Computed values

Compound	Symmetry	System	Functional	Remark	Result
a-Al2O3/a-InGaZn4O7 stack	-	O atom (bonded to 1 Al at 1.88 Å, 1 Ga at 1.90 Å and 2 Zn at 2.01 to 2.06 Å; 0.2 Å into the amorphous Al2O3 from the interface) in a stack	r²SCAN ΔSCF on HSE06 geometries	atoms' shifts narrowly missed their lab check; one small model of the interface; includes this model's interface dipole	O 1s core-electron binding energy shift (ΔCEBE), with the a-InGaZn4O7 interior average set to zero 0.92 eV
OH-terminated α-cristobalite SiO2(101) bearing 4.9 single Si–OH groups per square nanometer	-	O atom (in C3H7AlO; bonded to C and Al; accepting an H bond from O) of the adsorbed product of the step O-AlMe(OiPr)* + H → O-Al(OiPr)* + CH4 (earlier: AlMe2(OiPr) monomer binds at O-H and loses Me as CH4), coverage 0.61 per nm²	HSE06 ΔSCF on r²SCAN+rVV10 geometries	not checked against measurements; the product may have lower forms	ΔBE(O 1s) vs. O bonded to C and Al in AlMe2(OiPr)(g) -0.02 eV
Al2O3 on (0001) GaN	-	O atom (bonded to 2 Al at 1.81 to 1.90 Å and 1 Ga at 1.87 Å; 2.7 Å from the defect's centre; 0.8 Å into the amorphous Al2O3 from the interface at the Ga face (0001) of GaN) at an O vacancy (charge 0; 0.8 Å into the amorphous Al2O3 from the interface at the Ga face (0001) of GaN) in a stack	HSE06 ΔSCF	atoms' shifts narrowly missed their lab check; one small model of the interface; the glass has partly ordered	ΔBE(O 1s) vs. the interior mean of defect-free amorphous Al2O3 -0.84 eV
Mo(110)–amorphous Al2O3–Mo(110) junction with O added at an areal density of 6.2 nm⁻²	-	O atom (bonded to 3 Al at 1.76 to 1.87 Å; 2.7 Å from the defect's centre; 3.7 Å into the amorphous Al2O3 from the electrode's outer plane) at an O vacancy (1.2 Å outside the electrode's outer plane) in a stack	LAK ΔSCF on r²SCAN geometries	atoms' shifts narrowly missed their lab check; one small model of the interface; the stack has a lower, rebuilt form; the shift's zero is unsure by a few tenths of an eV	O 1s binding energy shift with respect to the average in defect-free amorphous Al2O3 at 3–5.5 Å from the metal -0.32 eV
clean (110) surface of tungsten	-	O atom (in Cl3MoO; bonded to Mo, and to W of the surface) of the adsorbed product of the step MoOCl4 → MoOCl3* + Cl*, coverage 0.88 per nm²	RPBE ΔSCF on r²SCAN+rVV10 geometries	not checked against measurements; not fully relaxed in its magnetic state; the product may have lower forms	ΔE_B(O 1s) relative to Mo-bonded O in MoOCl4 gas with the surface's pre-adsorption work function added -4.25 eV
Si2N2O	Cmc21	vacancy of O, charge -2, atom: O with 2 Si at 1.63 to 1.67 Å, 3.6 Å from the defect	r²SCAN ΔSCF	such values missed their lab check	O 1s core-level shift relative to the perfect crystal -2.02 eV; O 1s initial-state CLS vs. defect-free bulk -1.58 eV; final-state contribution to the O 1s core-level shift relative to the perfect crystal -0.44 eV
amorphous InGaZnO4 with a low mass density of 5.24 g cm⁻³	-	O atom (neighbours Ga at 1.84 Å (which has 4 O), Ga at 1.93 Å (5 O), In at 2.11 Å (5 O); 2.54 Å from the defect) at an O vacancy holding one H (charge +1; as H on metal; the missing O was bonded to 1 In, 1 Ga and 1 Zn; nearest metals Zn at 1.9 Å, In at 2.2 Å, Zn at 2.7 Å, Ga at 2.9 Å and In at 3.2 Å)	HSE06 ΔSCF on r²SCAN geometries	not checked against measurements; a learned potential made the glass; without the cell's charged background, about 0.2 eV higher per unit of positive charge	O 1s BE shift vs. mean O BE of the defect-free film 0.76 eV
HfO2/nitrided SiO2 on Si(001)	-	O atom (bonded to 2 Si at 1.65 to 1.67 Å and 1 Hf at 2.49 Å; 2.7 Å into the amorphous SiO2 from the SiO2/HfO2 interface nearest the channel's lower face) in a stack	PBEsol ΔSCF on HSE06 geometries	atoms' shifts narrowly missed their lab check; one small model of the interface	O 1s CLS (ref. mean BE inside a-SiO2 on the upper channel surface) 1.07 eV; O 1s core-level shift in the initial-state approximation, relative to the average for atoms inside the amorphous SiO2 covering the top face of the channel 1.19 eV; core-hole relaxation part of the O 1s chemical shift with respect to the interior average of the amorphous SiO2 on the channel's upper surface -0.12 eV